Calculated properties

1. non-crystalline In–Ga–Zn oxide with [In]:[Ga]:[Zn] = 1:1:2, O atom (bonded to 3 In and 1 Ga; to 3 In and 1 Zn without the defect; 3.61 Å from the defect) at an O vacancy holding one H (charge -1; as H on metal; the missing O was bonded to 1 In, 1 Ga and 2 Zn; nearest metals In at 1.7 Å, Zn at 2.1 Å, Zn at 2.2 Å, Ga at 2.6 Å and Ga at 3.5 Å): HSE06 on r2SCAN geometries (remark: such values missed their lab check; a learned potential made the glass; metals trap two of the electrons, and in HSE06 such forms are almost never as stable as charge +1) quadrupole coupling C_Q of ¹⁷O 2.90 MHz
2. Ru(acac)3* → Ru(acac)2* + acac* on Zn-precovered Ru(0001) (15.7 Zn/nm²), 1.59 nm² cell, acac: acetylacetonate: harmonic transition-state theory on optB88-vdW//rev-vdW-DF2 (remark: the same calculation in rev-vdW-DF2 missed its lab check on clean surfaces' barriers; DFT didn't follow the whole path; may be too fast, as any rise to the separated fragments isn't counted) log10 of the forward rate constant in s⁻¹ (200 °C) 5.7, log10 of the forward rate constant in s⁻¹ (300 °C) 6.7, log10 of the forward rate constant in s⁻¹ (400 °C) 7.4, log10 of the reaction probability per collision from the gas (300 °C) -6.5
3. Mn adatom on Al(100): r2SCAN+rVV10 (remark: this method missed its lab check on barriers) hopping diffusion barrier in the easiest direction 0.768 eV, barrier for exchange with a surface atom 0.302 eV
4. NH3-assisted Si(NHSiH3)(OH)2-NHSiH3 + H2O reaction (aqueous Si–N cleavage, silicon nitride cluster model), with 3 extra explicit water molecules and 1 M etchant, via an associative route: ωB97M-V/SMD//B3LYP-D4 (remark: this method missed its lab check; ωB97M-V's Si-N barriers are far below those from measured etch rates) gas-phase electronic part of the Gibbs energy barrier at 25 °C -14.5 kJ/mol, continuum solvation part of the Gibbs energy barrier at 25 °C 1.5 kJ/mol, zero-point part of the Gibbs energy barrier at 25 °C 15.0 kJ/mol, thermal enthalpy part of the Gibbs energy barrier at 25 °C -8.8 kJ/mol, entropic (-TΔS) part of the Gibbs energy barrier at 25 °C 75.3 kJ/mol
5. bare Co(0001), reaction SiH2Cl* → SiH2* + Cl* (further dissociation; following SiH2Cl2 → SiH2Cl* + Cl*; the grafted Si is bonded to three Co of the surface), 0.84 nm² cell: r2SCAN+rVV10 (remark: not checked against measurements) reaction energy -0.31 eV
6. a regular Si-Si bond with added F near the interface of SiO2 on Si0.75Ge0.25(001) strained to Si, 1.5 Å into the Si0.75Ge0.25 from interface 1: HSE (remark: one site in one model; the passivant doesn't stay bonded at the defect; the defect moves or rebonds away from this site; its depth differs with its charge) net spin moment (charge state -1) 0.00 μB, length of the F atom's shortest bond, to Si (charge state -1) 1.605 Å, intrinsic atomic orbital (IAO) charge of the F atom (charge state -1) -0.54 e
7. Ti2AlN in P63/mmc, point defect Sn_Ti: r²SCAN Bader charge of Sn -1.14 e, magnetic moment of Sn 0 μB, relaxation volume 8.2 Å³, shortest Sn-Al distance 2.63 Å, shortest Sn-N distance 2.76 Å, shortest Sn-Ti distance 3.06 Å
8. the aqueous oxidation of the Si-Si bond of SiH(SiH3)2-SiH3 (a cluster model of silicon) by HO2⁻, no further explicit waters, etchant at 1 mol/L, multistep oxidation: r2SCAN-D4/SMD//B3LYP-D4 (remark: this method missed its lab check; no saddle was found, so a constrained structure stands in for it; in ωB97M-V/SMD it lies below a neighboring minimum, so is no barrier from that side; with so few waters the separated reactants lie too high, so the etchant seems too reactive) Gibbs energy of the first transition state relative to the separated reactants (Si-O forms, 25 °C) 15.5 kJ/mol
9. HCOOH(ads) → CHOH(ads) + O(ads) on Ir(211) with 1.6 nm⁻² of preadsorbed hexafluoroacetylacetonate, 1.82 nm² cell, hfac: hexafluoroacetylacetonate: rev-vdW-DF2 (remark: this method missed its lab check on clean surfaces' barriers; any barrier to entering the layer is left out) energy of the transition state relative to the gas-phase reactant -0.47 eV
10. clean (101) face of TiO2 in the anatase structure, C atom (bonded to 3 F and C) of intact adsorbed CF3COOH, at a coverage of 0.86/nm²: HSE06 ΔSCF on r2SCAN+rVV10 geometries (remark: its lab check passed, but had no case like this) core-level C 1s binding energy (from the vacuum level of the adsorbate-free surface, calibrated to one measured line) 298.37 eV
11. OH-terminated α-cristobalite SiO2(101) with 4.9 single Si-OH groups per nm², band of the Si-O stretch of OH bonded to Si (the higher in wavenumber of 2 such; one mode per cell) at the reacting site after the step O-SiMe3* + SiH2(NEt2)2 → O-SiH2(NEt2)* + SiMe3(NEt2) (earlier: SiMe3(NMe2) binds at O-H and loses NMe2 as HNMe2), 1.6 nm² surface cell: r2SCAN+rVV10 (remark: such values missed their lab check in r2SCAN+rVV10; the product may have lower forms) harmonic wavenumber 968 cm-1, harmonic wavenumber with D in place of H 961 cm-1
12. cubic rocksalt (B1) ZnO with 16.7% calcium substitution on the cation sublattice, σ = 0, single SQS configuration, Zn40Ca8O48: HSE06 on r2SCAN+rVV10 geometries (remark: not checked against measurements) highest filled level relative to the wurtzite phase's (aligned at the anions) 0.10 eV, lowest empty level relative to the wurtzite phase's (aligned at the anions) 0.31 eV
13. Ti in the Σ17 (410)[001] symmetrical tilt grain boundary of fcc Cu, substitutional at Cu site, 1.26 solute atoms/nm²: r2SCAN + Landauer transport (remark: this method missed its lab check on pure metals' clean boundaries; what a magnetic solute adds depends strongly on the functional; the functionals differ on the solute's moment; may not be converged) specific resistance of one spin channel alone (spin up) 0.691 fΩ m², specific resistance of one spin channel alone (spin down) 0.449 fΩ m²
14. zinc-blende AlP in F-43m, La on Al's site, neutral: PBEsol (partly with r2SCAN force constants) + T-matrix and Boltzmann transport (remark: the same calculation in r2SCAN missed its lab check; from a small supercell, whose images affect the defect strongly) threshold defect concentration (lowering the lattice thermal conductivity at 300 K by 10%) 3.4e+18 cm⁻³, threshold defect concentration (lowering the lattice thermal conductivity at 300 K by 50%) 5.2e+19 cm⁻³
15. wurtzite AlN co-doped with Mg (8.33% of cation sites) and Sn (8.33% of cation sites), zero stress, one Al40Mg4Sn4N48 SQS supercell, coherent switching path through the planar layered-hexagonal structure: GGA-PBEsol (remark: not checked against measurements) switching barrier 188.7 meV per formula unit, energy of the reversed state relative to the start, with the dopants left in place 1.7 meV per formula unit, spontaneous polarization (half the charge switched along c) 128.9 μC/cm²
16. Al(CH3CH(CH2)CH3)(hfac) adsorbed on Al/Cu-terminated η2-CuAl(001) (axes b < c < a), hfac: hexafluoroacetylacetonate: rev-vdW-DF2 (remark: this method missed its lab check) formation energy (against Al(s), CH4(g), H2O(g), HF(g) and H2(g)) 7.53 eV